Calculated properties

We ran DFT (PBEsol) on the La-Ti-Rh compound LaTi2Rh2 in I4/mmm, No. 139 and found that its V/N is 19.3 Å³ per atom.

We ran SevenNet-0 (machine-learned potential) on FLaO3Se in P-1, No. 2 and found that its V/N is 19.9 Å³ per atom.

When the cobalt aluminum germanide Co6Al5Ge in Cmmm, No. 65 is calculated with r2SCAN meta-GGA (remark: doubtful), the V/N is 11.4 Å³ per atom.

We ran DFT (PBEsol) on AuCd-type MoPt and found that its V/N is 14.9 Å³ per atom.

When AgB2CuF10 in P4, No. 75 is calculated with DFT (PBEsol), the V/N is 12.0 Å³ per atom.

When HgBa2CuO4 in P4/mmm is calculated with MACE-MPA-0 (machine-learned potential), the V/N is 19.0 Å³ per atom.

We ran DFT (PBEsol) on the Sc-Au-Sn compound Sc4Au3Sn in R-3m, No. 166 and found that its V/N is 19.6 Å³ per atom.

When the Ba-Zn-Al compound Ba2ZnAl2 in Immm, No. 71 is calculated with DFT (PBEsol), the V/N is 30.4 Å³ per atom.

When InSb3Se6 in P2_1/m, No. 11 is calculated with MACE-MPA-0 (machine-learned potential), the V/N is 30.6 Å³ per atom.

We ran MACE-MPA-0 (machine-learned potential) on LaYO3 in Pmn21 and found that its V/N is 14.6 Å³ per atom.

We ran DFT (PBEsol) on Zr4V3Fe3W2 in R-3m and found that its V/N is 15.6 Å³ per atom.

We ran HSE06+D3 on H2S2Sr in P-3m1, No. 164 and found that its V/N is 22.2 Å³ per atom.

We ran rev-vdW-DF2 on PtSSe3Sn in Cm, No. 8 and found that its V/N is 22.9 Å³ per atom.

When CdHg2Zn2Se5 in Imm2 is calculated with r²SCAN+rVV10, the V/N is 26.1 Å³ per atom.

We ran r2SCAN meta-GGA on the manganese telluride Mn5Te6 in R-3, No. 148 (remark: doubtful: it relaxed to a cell whose proportions differ from the given one's by over 8%) and found that its V/N is 26.2 Å³ per atom.

When Co2GeMoSi2Ti3 in Pm, No. 6 is calculated with DFT (PBEsol), the V/N is 13.5 Å³ per atom.

We ran DFT (PBEsol) on CaMg3Zn in P21/m and found that its V/N is 24.0 Å³ per atom.

When Sc4SeTe4 in P-1, No. 2 is calculated with MACE-MPA-0 (machine-learned potential), the V/N is 26.5 Å³ per atom.

When the thallium zinc tin selenide Tl2ZnSnSe4 in I-42m, No. 121 is calculated with r2SCAN meta-GGA, the V/N is 27.7 Å³ per atom.

When NbVS5 in P21/m is calculated with r²SCAN+D3(BJ), the V/N is 18.4 Å³ per atom.

When the copper cobalt sulfide CuCoS2 in R-3m, No. 166 is calculated with r2SCAN meta-GGA, the V/N is 16.1 Å³ per atom.

We ran MACE-MPA-0 (machine-learned potential) on GeO2SiSr6 in Pmn2_1, No. 31 and found that its V/N is 25.7 Å³ per atom.

When Cl2HTl in P2_1/m, No. 11 is calculated with SCAN+rVV10, the V/N is 24.5 Å³ per atom.

When the barium titanium selenide Ba2TiSe4 in I4/mmm, No. 139 is calculated with r2SCAN meta-GGA, the V/N is 29.1 Å³ per atom.